DFT results

Calculations on AgKH2 [R3m] with vdW-DF3-opt2 (remark: without LO-TO splitting) yield an ω_max(Γ) of 1006 cm⁻¹.

Calculations on Pt3CuAl2 [P4/mmm] with vdW-DF3-opt1 yield a volume of 14.0 Å³ per atom.

With optPBE-vdW, we obtain for CaPtGe [Imm2] (pressure: 1.5 GPa) an electronic DOS in a window of about ±0.2 eV centered on the Fermi energy of 0.365 states/eV per atom.

With MS-PBEl, we obtain for ordered Mg0.25Hg0.75Te [R3m] (remark: doubtful: it includes the strain energy of another functional's geometry) an E_form of -0.40 eV atom⁻¹.

With PBEsol+SOC, we obtain for VS2 [R3m] (-3.6% strain along [1-100], no Poisson relaxation) an electronic DOS in a window of about ±0.2 eV centered on the Fermi energy of 0.682 states/eV per atom, a maximum atom-resolved spin moment of 0.550 μB and a magnitude of the largest atomic orbital magnetic moment of 0.001 μB.

Calculations on Zn4InGaO7 [P63/mmc] (-2.4% biaxial strain in the (0001) plane) with DD-r²SCANH yield a calculated minimum direct energy gap of 3.764 eV.

With N12, we obtain for LuRhF6 [R-3] a ⟨ε∞⟩ of 2.660, a long-wavelength index of refraction (isotropic average) of 1.631 and an optical birefringence (extraordinary minus ordinary) of 0.049.

With DFT-PBEsol, we obtain for ZnSnP2 [P-4m2] (-0.8% biaxial strain in the (001) plane) an E_strain of 1.075 meV per atom and a mean in-plane normal stress in the tension-positive convention of -0.911 GPa.

Calculations on Al3As2Sb [P3m1] with PET-OMAD-S (machine-learned potential) yield an elastic stiffness constant C44 of 29.62 GPa, a νH of 0.271, a HV (empirical estimate) of 4.933 GPa, a longitudinal wave velocity of the polycrystalline aggregate of 5.152 km s⁻¹, a transverse wave speed cT in a polycrystalline solid of 2.886 km s⁻¹ and a θD^el of 327.6 K.

Calculations on L12 ZnPt3 [Pm-3m] (lattice parameters set to MnPt3 values) with r²SCAN+rVV10 yield an electronic DOS in a window of about ±0.2 eV centered on the Fermi energy of 0.832 states/eV per atom and an average Fermi velocity of 4.648 10⁵ m/s.

When ZrSi2 (Cmcm) at ambient pressure is measured, the band gap is 0 eV (metallic, no gap). Calculations on ZrSi2 [Cmcm] (pressure: 9 GPa) with DFT-PBEsol yield a calculated bandgap of 0.00 eV.

Calculations on Pb2Sn2SSe3 [Pmm2] (-0.75% uniaxial strain along [010]) with BEEF-vdW yield a calculated minimum direct energy gap of 0.212 eV.